| Compound | Case | Method | Remark | Result |
|---|---|---|---|---|
| SiMe3F adsorbed on bare NiSi(010), in the setting Pnma, whose b is the shortest axis | coverage 0.89 per nm², intact | r2SCAN+rVV10 | the thin slab distorts; the surface is metastable, as it has a lower form; at best metastable, as a reacted form is lower in r2SCAN+rVV10 | shortest bond from adsorbate F to surface Ni 2.25 Å; largest change in Si-F bond length on adsorption 0.032 Å |
| CH<sub>3</sub>F adsorbed on Ni-terminated δ-Ni<sub>2</sub>Si(100) (axes b < a < c) | - | rev-vdW-DF2 | - | shortest bond from adsorbate F to surface Ni 2.19 Å; C-H bond length within the adsorbate 1.10 Å; C-F bond length within the adsorbate 1.43 Å |